First-principles data

| Formula | System | Functional | Remark | Thermochemical threshold energy at 0 K [eV] |
|---|---|---|---|---|
| dissociative electron capture by gaseous OCH₃ to give HCHO + H⁻ | parent molecule: methoxy radical | CCSD(T)//ωB97X-D3(BJ) | not checked against measurements | 0.13 |
| the gas-phase dissociative ionization e⁻ + Cu(acac)(C2H4) → Cu(acac) + C2H4⁺ + 2 e⁻ | acac: acetylacetonato | PBE0-D3(BJ)//ωB97X-D3(BJ) | not checked against measurements | 11.87 |
| gas-phase dissociative electron attachment e⁻ + C5F10O → (CF3)2CFCO⁻ (as loosely held pieces) + CF3 | parent molecule: perfluoro(3-methyl-2-butanone) | ωB97M-V//ωB97X-D3(BJ) | not checked against measurements | 0.86 |
| gas-phase dissociative ionization e⁻ + Sb(SiMe3) → Sb⁺ + SiMe3 + 2 e⁻ | - | r2SCAN-D4//ωB97X-D3(BJ) | not checked against measurements; an atom's spin-orbit lowering may be too small | 11.13 |
| ion-pair production in the gas phase (e + Ni(CO)₃(PF₃) → Ni(CO)₃⁺ + PF₃⁻ + e) | - | r2SCAN-D4//ωB97X-D3(BJ) | not checked against measurements; the double hybrid and the other functionals disagree | 10.15 |
| dissociative electron ionisation of isolated V(SH)₃ (products: V(SH)₂, SH⁺, 2 e⁻) | - | r2SCAN-D4//ωB97X-D3(BJ) | not checked against measurements | 13.54 |
| gas-phase DEA channel (CF₃)₂CO + e⁻ → CF₃CO⁻ + CF₃ | parent molecule: hexafluoroacetone | B2GP-PLYP-D3(BJ)//ωB97X-D3(BJ) | not checked against measurements | 1.90 |
| WOCl⁺ + O + 2e⁻ channel in electron ionization of gaseous WO₂Cl | - | B2GP-PLYP-D3(BJ)//ωB97X-D3(BJ) | not checked against measurements | 15.70 |
| gas-phase dissociative ionization e⁻ + ZnEt2(AsH3) → ZnEt2⁺ + AsH3 + 2 e⁻ | - | PBE0-D3(BJ)//ωB97X-D3(BJ) | not checked against measurements | 8.04 |
| Ru(O)H⁺ + H + 2e⁻ channel in electron ionization of gaseous Ru(O)H₂ | - | ωB97M-V//ωB97X-D3(BJ) | not checked against measurements; a ground state's spin is unsure | 11.77 |
| the gas-phase dissociative ionization e⁻ + PH2Me → PH2 + CH3⁺ + 2 e⁻ | - | CCSD(T)//ωB97X-D3(BJ) | not checked against measurements | 12.79 |
| ion-pair production in the gas phase (e + SiF(OH)₃ → SiF(OH)₂⁺ + OH⁻ + e) | - | B2GP-PLYP-D3(BJ)//ωB97X-D3(BJ) | not checked against measurements | 11.50 |
| the gas-phase ion-pair formation e⁻ + AlClI → AlI⁺ + Cl⁻ + e⁻ | - | r2SCAN-D4//ωB97X-D3(BJ) | not checked against measurements | 8.33 |
| gas-phase dissociative ionization e⁻ + ScMe3 → ScMe2⁺ + CH3 + 2 e⁻ | - | ωB97M-V//ωB97X-D3(BJ) | not checked against measurements | 8.93 |
| gas-phase dissociative ionization e⁻ + Cu(dmap)2 → Cu(dmap) + dmap⁺ (rearranged) + 2 e⁻ | dmap: 1-dimethylamino-2-propoxo | r2SCAN-D4//ωB97X-D3(BJ) | not checked against measurements | 8.95 |
| CI⁺ + F + 2e⁻ channel in electron ionization of gaseous CFI | - | r2SCAN-D4//ωB97X-D3(BJ) | - | 13.68 |
| gas-phase dissociative electron attachment e⁻ + SnMe(vinyl) → SnMe + C2H3⁻ | - | CCSD(T)//ωB97X-D3(BJ) | not checked against measurements | 2.13 |
| gas-phase dissociative ionization e⁻ + NsBu2 → CH3CHNCH(CH3)CH2CH3 + C2H5⁺ + 2 e⁻ | parent molecule: di-sec-butylaminyl radical | r2SCAN-D4//ωB97X-D3(BJ) | not checked against measurements | 9.02 |
| TaBr₂⁺ + Cl + 2e⁻ channel in electron ionization of gaseous TaClBr₂ | - | CCSD(T)//ωB97X-D3(BJ) | not checked against measurements; a ground state's spin is unsure | 12.33 |
| IrOCl⁺ + Cl + 2e⁻ channel in electron ionization of gaseous IrOCl₂ | - | CCSD(T)//ωB97X-D3(BJ) | not checked against measurements; some of this molecule's thresholds have a large triples correction | 12.91 |
| gas-phase dipolar dissociation e⁻ + FeI → Fe⁺ + I⁻ + e⁻ | - | B2GP-PLYP-D3(BJ)//ωB97X-D3(BJ) | not checked against measurements; a ground state's spin is unsure | 7.00 |
| electron-induced loss of a singly charged fluorine cation from gas-phase SnFCl leaving neutral SnCl and 2 free electrons | - | PBE0-D3(BJ)//ωB97X-D3(BJ) | not checked against measurements | 22.39 |
| dissociative (e,2e) ionization of gas-phase Ga(PH₃) to Ga⁺ and neutral PH₃ | - | r2SCAN-D4//ωB97X-D3(BJ) | not checked against measurements | 6.54 |
| gas-phase dissociative ionization e⁻ + Rh(EtCp)(CO)2 → Rh(CO)2⁺ + EtCp + 2 e⁻ | - | PBE0-D3(BJ)//ωB97X-D3(BJ) | not checked against measurements; a ground state's spin is unsure | 11.53 |